TiN (100), bare, reaction W(CO)6 → W(CO)5* + CO* at a full inhibitor layer of butanethiol (bound by BuSH → C4H9S* + ½ H2; 5.6 per nm²), less one molecule per cell,, 1.78 nm² cell, gas at 10 Pa | transition-state theory on optB88-vdW//r²SCAN+rVV10 (remark: not checked against measurements; an unconfirmed saddle; other bonds change too; the reference layer relaxed to a lower form; with estimated vibrations) | log10(k_rev/s⁻¹) at 250 °C: 0.7
bare W(110), reaction HfCl4 → HfCl3* + Cl*, 1.13 nm² cell, gas at 10 Pa | transition-state theory on optB88-vdW//r²SCAN+rVV10 (remark: r2SCAN+rVV10 missed its lab check on sticking probabilities; other bonds change too) | log10(k_rev/s⁻¹) at 250 °C: 12.3